Simulation summary

r2SCAN+rVV10 gives C$_{10}$H$_4$N$_4$S$_4$ (#14) (under 2 GPa pressure) (remark: doubtful) a hole mass (harmonic mean over directions) of 0.893 m_e.